DFT results

At the r2SCAN+rVV10 shifted to the HSE06 gap level, RbZnO [Immm] shows a theoretical absorption edge offset above E<sub>g</sub> of 0.00 eV, a threshold energy for direct absorption of 10 per micrometer of 3.53 eV, a direct absorption coefficient at 589 nm of 4.7 per μm and an ideal solar cell efficiency η (thickness L = 0.5 μm, direct absorption) of 25.2 %.
At the r2SCAN meta-GGA level, LaPtAuSn<sub>2</sub> [P2<sub>1</sub>/m] shows an unscreened plasma frequency of 4.79 eV, a Fermi-surface rms average of v<sub>F</sub> of 7.56 ×10⁵ m/s, a product of electrical resistivity ρ and carrier mean free path λ of 16.9 ×10⁻¹⁶ Ω m², a ħω_p,min of 3.81 eV, a ħω_p (max) of 5.27 eV and a ρ<sub>0λ</sub> along the best axis of 14.0 ×10⁻¹⁶ Ω m².
At the r2SCAN+rVV10 level, Zr<sub>4</sub>PTe<sub>5</sub> [C2/m] shows a cell volume per atom of 26.6 Å^3/atom.
According to r2SCAN meta-GGA, YBiTeO6 [P-31c] has an ab-plane effective electron mass of 0.63 m₀ and an electron effective mass along the c axis of 0.75 m₀.
According to r2SCAN meta-GGA, Ni<sub>2</sub>AuAl [P4/mmm] has a Ni 3d orbital occupancy per atom of 8.9, a centroid of the occupied Ni 3d PDOS (E<sub>F</sub> = 0) of -1.52 eV, an Au 5d orbital occupancy per atom of 9.6, a centroid of the occupied Au 5d PDOS (E<sub>F</sub> = 0) of -5.65 eV, an Al 3p orbital occupancy per atom of 2.4 and a centroid of the occupied Al 3p PDOS (E<sub>F</sub> = 0) of -4.51 eV.
At the r2SCAN+U shifted to the HSE06 gap level, Sr<sub>2</sub>La<sub>2</sub>CoW<sub>2</sub>O<sub>12</sub> [R-3m] shows a threshold energy for direct absorption of 1 per micrometer of 3.44 eV, a theoretical absorption edge offset above E<sub>g</sub> of 0.51 eV, a threshold energy for direct absorption of 10 per micrometer of 3.65 eV, a direct absorption coefficient at 589 nm of 0.00 per μm and an ideal solar cell efficiency η (thickness L = 0.5 μm, direct absorption) of 1.4 %.
According to r2SCAN+rVV10, C<sub>4</sub>H<sub>12</sub>Cl<sub>2</sub>FeO<sub>4</sub> [P2<sub>1</sub>/c] has a highest spin moment in any atom-centred sphere of 3.42 Bohr magnetons, a splitting between spin-up and spin-down bands averaged over the top 1 eV of filled states of 0.001 eV, a mean spin splitting ⟨ΔE<sub>s</sub>⟩ of the empty bands (lowest 1 eV) of 0.00 eV and a stabilization energy of the best altermagnetic state over the best competing magnetic state of 0.1 meV per magnetic atom.
At the HSE06 hybrid DFT level, C<sub>6</sub>H<sub>4</sub>BO<sub>2</sub>Br [C2/c] shows a theoretical E<sub>g</sub> (direct) of 4.62 eV and a theoretical band gap including spin-orbit coupling of 4.55 eV.
According to r2SCAN meta-GGA, Ca<sub>2</sub>Zn<sub>6</sub>Al [P-3m1] has a Ca-site V<sub>zz</sub> of 0.18 ×10²¹ V/m², an asymmetry parameter η of the Ca EFG tensor of 0.00, a magnitude of C<sub>Q</sub>(Ca) of 0.174 MHz, a highest zero-field quadrupole resonance frequency of the Ca nuclei of 0.037 MHz, a Zn-site V<sub>zz</sub> of -1.85 ×10²¹ V/m² and an asymmetry parameter η of the Zn EFG tensor of 0.22.
At the r2SCAN shifted to the HSE06 gap level, Na<sub>2</sub>SrZn<sub>2</sub>O<sub>4</sub> [C2/m] shows a n(589 nm) at 20° from the a axis of 1.76, a refractive index for 589 nm light polarised parallel to the b-axis of 1.80 and a refractive index at 589 nm at 56° to the c axis of 1.90.
According to r2SCAN meta-GGA, Y<sub>2</sub>MgSnO<sub>6</sub> [R3] has a valence-band separation E<sub>v1</sub> − E<sub>v2</sub> of 0.02 eV.
At the r2SCAN meta-GGA level, YPt7Sb2 [I4/mmm] shows a reflectance at a wavelength of 450 nm of 57 %, a reflectance at a wavelength of 550 nm of 60 %, a reflectance at a wavelength of 633 nm of 58 % and a reflectance at a wavelength of 650 nm of 57 %.